Task: estimate the r2SCAN shifted to the HSE06 gap result for Cd3Sc2Ge3O12 garnet.
Answer: direct absorption onset at α = 10 μm⁻¹ 5.21 eV, direct optical absorption coefficient α at λ = 589 nm 0.00 per μm and theoretical maximum power conversion efficiency of a 0.5 μm thick solar cell from direct absorption 0.0 %

Task: estimate the r²SCAN result for HfZr3C3N (No. 160).
Answer: product of resistivity and electron mean free path along the least favourable axis 34.9 ×10⁻¹⁶ Ω m²